First-principles data

## corundum V2O3, +1.5% (0001) biaxial strain, out-of-plane dimension fixed
PBEsol results
remark: doubtful
density of states within about 0.2 eV of the Fermi level: 0.324 states/eV per atom
spin polarisation near the Fermi level: 39.58 %

## K2PtH4 [I4/mmm]
PBEsol results
volume: 17.6 Å³/atom

## NiTa2O6 [P42/mnm], spins alternating (001) planes
PBE results
net moment: 0.00 μB/atom

## Ga4TeSe2S [P3m1], -3.6% biaxial strain in the (0001) plane
PBE+D3(BJ) results
volume: 23.8 Å³/atom

## RbAgO [I4/mmm]
HSE06 results
calculated smallest direct gap: 2.778 eV

## RbAgGeF6 [P3m1], +0.8% uniaxial strain along [0001]
PBE results
calculated band gap: 2.94 eV

## TaSiGe2 [P3m1]
PET-OMAD-S (machine-learned potential) results
energy of formation: 0.58 eV/atom

## ZrTaC2 [P4/mmm], [001], [110] shear strain component = +6.75%
PBEsol results
calculated band gap: 0.00 eV